Relaxed structures from a DFT study of these cases:
- tricarbonyl(cycloheptatriene)molybdenum adsorbed on a full inhibitor layer of aniline (bound by aniline → C6H6N* + ½ H2; 2.7 per nm²) on bare W(110)
- the reaction Mo(cht)(CO)3 → Mo(cht)(CO)2* + CO* (Mo(cht)(CO)3 = tricarbonyl(cycloheptatriene)molybdenum) at a full inhibitor layer of aniline (bound by aniline → C6H6N* + ½ H2; 2.7 per nm²) on bare W(110)
- the reaction Mo(cht)(CO)3 → C10H7MoO3* + H* (by C-H scission; Mo(cht)(CO)3 = tricarbonyl(cycloheptatriene)molybdenum) at a full inhibitor layer of aniline (bound by aniline → C6H6N* + ½ H2; 2.7 per nm²) on bare W(110)
- tricarbonyl(cycloheptatriene)molybdenum adsorbed on a full inhibitor layer of aniline (bound by aniline → C6H6N* + ½ H2; 2.7 per nm²), less one molecule per cell, on bare W(110)
- the reaction Mo(cht)(CO)3 → C10H7MoO3* + H* (by C-H scission; Mo(cht)(CO)3 = tricarbonyl(cycloheptatriene)molybdenum) at a full inhibitor layer of aniline (bound by aniline → C6H6N* + ½ H2; 2.7 per nm²), less one molecule per cell, on bare W(110)

They can include metastable forms and reference structures, such as a clean host or a free molecule. Learned potentials proposed many of the starting structures, and made any amorphous part.

A slab (C28H26MoN3O3W84), relaxed in r2SCAN+rVV10 with the first 42 atoms held:
145
Lattice="12.9382 0 0 -5.9863 11.47 0 0 0 27.5" pbc="T T F"
W 3.862 0.273 6
W 11.586 0.819 6
W 6.373 1.365 6
W 1.159 1.912 6
W 8.883 2.458 6
W 3.669 3.004 6
W -1.545 3.55 6
W 6.179 4.096 6
W 0.965 4.643 6
W 8.69 5.189 6
W 3.476 5.735 6
W -1.738 6.281 6
W 5.986 6.827 6
W 0.772 7.374 6
W 8.497 7.92 6
W 3.283 8.466 6
W -1.931 9.012 6
W 5.793 9.558 6
W 0.579 10.104 6
W -4.635 10.651 6
W 3.09 11.197 6
W 0 0 8.235
W 7.724 0.546 8.235
W 2.51 1.092 8.235
W 10.235 1.639 8.235
W 5.021 2.185 8.235
W -0.193 2.731 8.235
W 7.531 3.277 8.235
W 2.317 3.823 8.235
W 10.042 4.37 8.235
W 4.828 4.916 8.235
W -0.386 5.462 8.235
W 7.338 6.008 8.235
W 2.124 6.554 8.235
W -3.09 7.101 8.235
W 4.635 7.647 8.235
W -0.579 8.193 8.235
W 7.145 8.739 8.235
W 1.931 9.285 8.235
W -3.283 9.832 8.235
W 4.441 10.378 8.235
W -0.772 10.924 8.235
W 3.874 0.274 10.442
W 0.752 7.389 10.442
W 3.287 8.447 10.444
W 0.592 10.107 10.428
W 3.117 11.169 10.422
W 11.595 0.837 10.465
W 6.36 1.366 10.466
W 1.151 1.919 10.525
W 8.892 2.466 10.487
W 3.641 3.012 10.481
W -1.536 3.565 10.451
W 6.2 4.078 10.465
W 0.962 4.648 10.51
W 8.692 5.182 10.47
W 3.457 5.744 10.483
W -1.752 6.282 10.471
W 5.993 6.814 10.463
W 8.485 7.919 10.477
W -1.93 9.025 10.47
W 5.807 9.551 10.518
W -4.628 10.657 10.502
W 7.858 0.52 12.599
W 10.27 1.677 12.603
W 4.839 4.859 12.638
W 2.052 6.558 12.648
W -3.069 7.132 12.637
W -0.596 8.279 12.612
W -3.274 9.814 12.636
W 4.419 10.404 12.588
W 2.641 1.065 12.697
W 5.034 2.158 12.66
W -0.19 2.762 12.679
W 7.512 3.262 12.722
W 9.98 4.34 12.723
W -0.476 5.548 12.663
W 7.314 6.001 12.671
W 4.632 7.622 12.719
W 7.102 8.732 12.697
W 1.937 9.238 12.664
W -0.678 10.941 12.699
W 12.813 0.014 12.835
W 2.264 3.9 12.84
N 6.275 2.115 14.376
N 1.011 3.051 14.433
N 2.646 5.587 14.41
C 6.604 0.709 14.55
C -2.251 5.625 14.567
C 4.028 5.987 14.576
H -2.789 6.652 14.598
C -4.994 10.313 14.621
C -3.659 11.011 14.571
C 1.064 1.647 14.658
C 0.065 9.771 14.726
C 2.442 10.499 14.708
C 8.019 0.433 14.76
C 2.358 1 14.812
C 4.945 4.886 14.81
C 6.366 5.204 14.832
H -0.377 6.691 14.836
C 5.846 7.635 14.829
C 1.493 9.425 14.844
C -0.395 11.158 14.84
C 9.712 4.545 14.923
C 6.842 6.552 14.893
C 4.425 7.353 14.885
C -0.144 0.972 15.042
H 8.01 9.29 15
H 3.462 10.308 15.063
H -2.873 10.47 15.098
C 6.78 11.042 15.092
H 6.038 2.595 15.244
H 0.628 3.595 15.205
H 8.77 4.998 15.19
C -0.915 5.798 15.175
H -0.622 9.033 15.153
H 8.617 1.139 15.321
H 10.5 2.578 15.269
H 7.009 4.444 15.265
H 2.119 5.515 15.277
H 6.129 8.554 15.328
H 11.96 1.553 15.407
H 4.57 4.036 15.374
H 3.75 8.015 15.414
H 3.045 1.418 15.543
H 7.738 6.746 15.477
H 1.752 8.566 15.454
H -1.238 11.403 15.477
H 5.952 10.523 15.555
C 10.006 3.38 15.846
H 9.03 2.972 16.124
C -0.324 5.165 16.298
H 0.636 5.568 16.605
C -2.617 7.994 16.98
O -2.796 9.143 16.961
C 10.773 3.644 17.11
C -0.895 4.207 17.19
Mo -2.3 6.069 17.177
H 10.478 3.049 17.968
C 8.865 5.887 17.994
H -0.323 4.026 18.094
O 7.818 5.726 18.459
C -1.633 6.577 18.908
O -1.217 6.899 19.94

A slab (C28H26MoN3O3W84), relaxed in r2SCAN+rVV10 with the first 42 atoms held:
145
Lattice="12.9382 0 0 -5.9863 11.47 0 0 0 27.5" pbc="T T F"
W 3.862 0.273 6
W 11.586 0.819 6
W 6.373 1.365 6
W 1.159 1.912 6
W 8.883 2.458 6
W 3.669 3.004 6
W -1.545 3.55 6
W 6.179 4.096 6
W 0.965 4.643 6
W 8.69 5.189 6
W 3.476 5.735 6
W -1.738 6.281 6
W 5.986 6.827 6
W 0.772 7.374 6
W 8.497 7.92 6
W 3.283 8.466 6
W -1.931 9.012 6
W 5.793 9.558 6
W 0.579 10.104 6
W -4.635 10.651 6
W 3.09 11.197 6
W 0 0 8.235
W 7.724 0.546 8.235
W 2.51 1.092 8.235
W 10.235 1.639 8.235
W 5.021 2.185 8.235
W -0.193 2.731 8.235
W 7.531 3.277 8.235
W 2.317 3.823 8.235
W 10.042 4.37 8.235
W 4.828 4.916 8.235
W -0.386 5.462 8.235
W 7.338 6.008 8.235
W 2.124 6.554 8.235
W -3.09 7.101 8.235
W 4.635 7.647 8.235
W -0.579 8.193 8.235
W 7.145 8.739 8.235
W 1.931 9.285 8.235
W -3.283 9.832 8.235
W 4.441 10.378 8.235
W -0.772 10.924 8.235
W 3.873 0.274 10.442
W 0.752 7.389 10.441
W 3.287 8.447 10.444
W 0.592 10.107 10.429
W 3.117 11.169 10.422
W 11.595 0.837 10.465
W 6.36 1.366 10.467
W 1.152 1.918 10.526
W 8.893 2.466 10.487
W 3.641 3.012 10.481
W -1.535 3.564 10.45
W 6.2 4.078 10.466
W 0.962 4.649 10.509
W 8.692 5.182 10.47
W 3.457 5.744 10.483
W -1.751 6.282 10.47
W 5.993 6.814 10.464
W 8.485 7.919 10.477
W -1.93 9.025 10.47
W 5.807 9.551 10.518
W -4.628 10.657 10.502
W 7.857 0.52 12.598
W 10.27 1.678 12.604
W 4.839 4.859 12.637
W 2.051 6.558 12.65
W -3.067 7.132 12.636
W -0.595 8.279 12.613
W -3.275 9.814 12.637
W 4.419 10.404 12.588
W 2.641 1.065 12.698
W 5.035 2.159 12.661
W -0.191 2.762 12.679
W 7.512 3.262 12.722
W 9.982 4.341 12.722
W -0.475 5.547 12.657
W 7.314 6.001 12.672
W 4.632 7.622 12.72
W 7.103 8.732 12.696
W 1.937 9.239 12.662
W -0.678 10.941 12.7
W 12.814 0.015 12.835
W 2.263 3.9 12.84
N 6.276 2.116 14.376
N 1.01 3.049 14.433
N 2.645 5.587 14.411
C 6.603 0.71 14.55
C -2.247 5.627 14.564
C 4.028 5.986 14.577
H -2.792 6.651 14.594
C -4.992 10.311 14.621
C -3.656 11.009 14.573
C 1.064 1.644 14.657
C 0.061 9.773 14.728
C 2.44 10.498 14.706
C 8.018 0.432 14.76
C 2.359 0.999 14.813
C 4.945 4.884 14.81
C 6.366 5.202 14.834
C 5.847 7.633 14.829
C 1.49 9.425 14.843
C -0.396 11.16 14.841
C 9.717 4.546 14.923
C 6.843 6.549 14.894
H -0.394 6.719 14.872
C 4.425 7.352 14.886
C -0.143 0.968 15.044
H 8.013 9.288 15
H 3.459 10.306 15.06
H -2.872 10.469 15.102
C 6.783 11.038 15.092
H 6.04 2.598 15.245
H 10.504 2.575 15.241
H 0.63 3.593 15.207
H 8.773 4.994 15.192
C -0.922 5.815 15.191
H -0.627 9.037 15.159
H 8.616 1.136 15.323
H 7.009 4.442 15.267
H 2.118 5.516 15.277
H 6.131 8.552 15.328
H 11.961 1.548 15.41
H 4.569 4.034 15.373
H 3.752 8.014 15.416
H 3.044 1.417 15.545
H 7.74 6.743 15.478
H 1.749 8.566 15.453
H -1.24 11.408 15.477
H 5.955 10.519 15.556
C 10.013 3.37 15.832
H 9.037 2.96 16.108
C -0.332 5.175 16.31
H 0.619 5.589 16.63
C -2.684 7.953 16.989
O -2.892 9.097 16.961
C 10.784 3.616 17.096
C -0.892 4.195 17.185
Mo -2.324 6.037 17.186
H 10.495 3.006 17.946
C 8.845 5.825 18.005
H -0.32 4.01 18.089
O 7.801 5.646 18.469
C -1.661 6.555 18.915
O -1.25 6.884 19.947

A slab (C28H26MoN3O3W84), relaxed in r2SCAN+rVV10 with the first 42 atoms held:
145
Lattice="12.9382 0 0 -5.9863 11.47 0 0 0 27.5" pbc="T T F"
W 3.862 0.273 6
W 11.586 0.819 6
W 6.373 1.365 6
W 1.159 1.912 6
W 8.883 2.458 6
W 3.669 3.004 6
W -1.545 3.55 6
W 6.179 4.096 6
W 0.965 4.643 6
W 8.69 5.189 6
W 3.476 5.735 6
W -1.738 6.281 6
W 5.986 6.827 6
W 0.772 7.374 6
W 8.497 7.92 6
W 3.283 8.466 6
W -1.931 9.012 6
W 5.793 9.558 6
W 0.579 10.104 6
W -4.635 10.651 6
W 3.09 11.197 6
W 0 0 8.235
W 7.724 0.546 8.235
W 2.51 1.092 8.235
W 10.235 1.639 8.235
W 5.021 2.185 8.235
W -0.193 2.731 8.235
W 7.531 3.277 8.235
W 2.317 3.823 8.235
W 10.042 4.37 8.235
W 4.828 4.916 8.235
W -0.386 5.462 8.235
W 7.338 6.008 8.235
W 2.124 6.554 8.235
W -3.09 7.101 8.235
W 4.635 7.647 8.235
W -0.579 8.193 8.235
W 7.145 8.739 8.235
W 1.931 9.285 8.235
W -3.283 9.832 8.235
W 4.441 10.378 8.235
W -0.772 10.924 8.235
W 3.876 0.279 10.44
W 0.749 7.391 10.448
W 3.282 8.446 10.45
W 0.59 10.105 10.431
W 3.117 11.167 10.416
W 11.596 0.837 10.459
W 6.359 1.368 10.461
W 1.164 1.916 10.508
W 8.896 2.476 10.491
W 3.644 3.017 10.482
W -1.54 3.568 10.461
W 6.205 4.084 10.466
W 0.964 4.649 10.511
W 8.691 5.185 10.461
W 3.453 5.744 10.492
W -1.764 6.283 10.478
W 5.995 6.817 10.467
W 8.49 7.915 10.486
W -1.923 9.036 10.466
W 5.81 9.544 10.514
W -4.627 10.657 10.495
W 7.848 0.528 12.574
W 10.263 1.65 12.588
W 4.85 4.87 12.637
W -0.465 5.571 12.633
W -3.106 7.18 12.612
W -0.593 8.281 12.63
W -3.278 9.852 12.62
W 4.42 10.404 12.582
W 2.634 1.091 12.698
W 5.039 2.166 12.654
W -0.14 2.745 12.664
W 7.516 3.273 12.717
W 7.334 5.993 12.686
W 2.039 6.568 12.687
W 4.624 7.622 12.721
W 7.089 8.723 12.714
W 1.933 9.253 12.669
W -0.688 10.946 12.71
W 9.993 4.342 12.826
W 6.841 11.452 12.805
W 2.259 3.913 12.874
H 11.178 2.923 13.651
N 6.318 2.176 14.361
N 2.639 5.592 14.438
C 6.658 0.778 14.549
N 0.982 3.082 14.469
C -1.944 5.494 14.623
C 4.017 5.998 14.588
C -5.031 10.337 14.624
C -3.691 11.029 14.589
C 8.074 0.492 14.736
C 1.029 1.68 14.687
H -0.828 5.258 14.685
C 2.477 10.547 14.681
C 2.317 1.024 14.818
C 4.947 4.909 14.814
C 6.361 5.242 14.835
C 5.823 7.67 14.836
C 0.093 9.853 14.781
C 10.073 4.418 14.928
C 6.824 6.593 14.894
H -3.094 7.318 14.92
C 4.405 7.367 14.887
C 1.516 9.487 14.857
C -0.349 11.241 14.852
C -0.188 0.999 15.005
H 7.958 9.308 14.99
H 3.498 10.348 15.03
H -1.336 7.484 15.079
H -2.9 10.5 15.129
C 6.735 11.071 15.068
H 6.057 2.657 15.223
H 0.545 3.593 15.24
H 8.699 1.192 15.284
H 11.892 1.587 15.3
H 7.03 4.505 15.258
H 2.128 5.52 15.317
C -2.169 6.826 15.328
H 6.088 8.588 15.346
H -0.581 9.147 15.262
H 4.575 4.057 15.375
H 3.721 8.025 15.406
H 4.791 0.043 15.475
H 3.014 1.45 15.533
H 7.724 6.771 15.471
H 1.775 8.63 15.47
H 5.899 10.564 15.53
H 8.576 3.321 15.911
C 9.199 4.209 16.007
C -2.238 6.74 16.828
C 0.223 4.721 17.235
O 1.355 5.017 17.2
C 8.977 4.953 17.193
Mo -1.695 4.379 17.288
H -1.682 7.515 17.346
C 11.427 2.441 17.531
C 9.711 6.106 17.582
O 11.486 1.31 17.788
H 8.246 4.561 17.89
H 9.554 6.45 18.599
C -1.489 4.359 19.209
O -1.375 4.323 20.36

A slab (C28H26MoN3O3W84), relaxed in r2SCAN+rVV10 with the first 42 atoms held:
145
Lattice="12.9382 0 0 -5.9863 11.47 0 0 0 27.5" pbc="T T F"
W 3.862 0.273 6
W 11.586 0.819 6
W 6.373 1.365 6
W 1.159 1.912 6
W 8.883 2.458 6
W 3.669 3.004 6
W -1.545 3.55 6
W 6.179 4.096 6
W 0.965 4.643 6
W 8.69 5.189 6
W 3.476 5.735 6
W -1.738 6.281 6
W 5.986 6.827 6
W 0.772 7.374 6
W 8.497 7.92 6
W 3.283 8.466 6
W -1.931 9.012 6
W 5.793 9.558 6
W 0.579 10.104 6
W -4.635 10.651 6
W 3.09 11.197 6
W 0 0 8.235
W 7.724 0.546 8.235
W 2.51 1.092 8.235
W 10.235 1.639 8.235
W 5.021 2.185 8.235
W -0.193 2.731 8.235
W 7.531 3.277 8.235
W 2.317 3.823 8.235
W 10.042 4.37 8.235
W 4.828 4.916 8.235
W -0.386 5.462 8.235
W 7.338 6.008 8.235
W 2.124 6.554 8.235
W -3.09 7.101 8.235
W 4.635 7.647 8.235
W -0.579 8.193 8.235
W 7.145 8.739 8.235
W 1.931 9.285 8.235
W -3.283 9.832 8.235
W 4.441 10.378 8.235
W -0.772 10.924 8.235
W 3.874 0.274 10.441
W 0.75 7.382 10.449
W 3.285 8.448 10.443
W 0.589 10.103 10.428
W 3.116 11.169 10.421
W 11.592 0.84 10.466
W 6.36 1.364 10.465
W 1.149 1.917 10.53
W 8.893 2.462 10.486
W 3.648 3.005 10.482
W -1.545 3.578 10.48
W 6.204 4.081 10.455
W 0.971 4.644 10.495
W 8.694 5.188 10.483
W 3.46 5.741 10.482
W -1.76 6.293 10.469
W 5.991 6.817 10.463
W 8.48 7.923 10.468
W -1.928 9.021 10.469
W 5.804 9.553 10.515
W -4.632 10.658 10.495
W 7.846 0.507 12.587
W 10.27 1.681 12.623
W 4.865 4.85 12.627
W -3.111 7.172 12.648
W -0.586 8.269 12.625
W -3.274 9.824 12.616
W 4.404 10.415 12.586
W 2.649 1.041 12.716
W 5.048 2.148 12.665
W -0.18 2.771 12.675
W 7.529 3.264 12.731
W 10.021 4.369 12.718
W -0.44 5.545 12.703
W 7.305 6.022 12.688
W 2.052 6.554 12.655
W 4.614 7.617 12.711
W 7.084 8.745 12.686
W 1.932 9.233 12.665
W -0.682 10.935 12.703
W 12.819 0.032 12.837
W 2.289 3.876 12.815
H 9.167 3.107 13.828
N 6.266 2.121 14.379
N 1.087 2.997 14.399
N 2.637 5.521 14.377
C -2.119 5.619 14.394
H 9.011 6.811 14.475
C 6.614 0.723 14.556
C 1.093 1.59 14.625
C 4.001 5.947 14.556
C -5.058 10.302 14.597
C -3.683 10.933 14.59
C 8.032 0.457 14.743
C 0.079 9.782 14.733
C 2.458 10.522 14.679
C 2.371 0.921 14.832
C 4.928 4.857 14.794
C 6.337 5.208 14.803
C 1.512 9.444 14.839
C -0.381 11.167 14.845
C -0.81 5.273 14.95
C 6.77 6.574 14.898
C -2.904 6.716 14.941
C 4.352 7.317 14.885
C 5.755 7.636 14.859
H 7.883 9.252 14.912
C -0.149 0.98 15.035
H 3.48 10.333 15.033
H -2.921 10.363 15.132
C 6.738 11.053 15.094
H 0.83 3.542 15.218
H -0.755 4.212 15.163
H 7.014 4.481 15.228
H 2.098 5.491 15.234
H -0.599 9.038 15.166
H 8.627 1.169 15.303
H 6.122 2.617 15.257
H 11.974 1.602 15.389
H 4.565 4.003 15.358
H 0.417 6.981 15.448
H 3.641 7.964 15.382
H 6.016 8.558 15.364
H 1.779 8.609 15.479
H 5.892 10.552 15.547
H -1.237 11.419 15.461
H 3.045 1.327 15.582
H 7.598 6.736 15.583
C -0.035 6.122 15.961
C -2.812 7.506 16.103
H 0.789 5.505 16.335
H -3.63 8.207 16.252
O 8.043 3.012 16.709
C 8.848 3.851 16.659
Mo 10.192 5.253 16.906
C -0.766 6.584 17.189
C -1.874 7.415 17.17
C -1.748 3.896 17.89
H -0.222 6.532 18.125
H -2.13 7.955 18.076
O -1.106 3.109 18.445
C 9.161 5.572 18.501
O 8.515 5.754 19.446
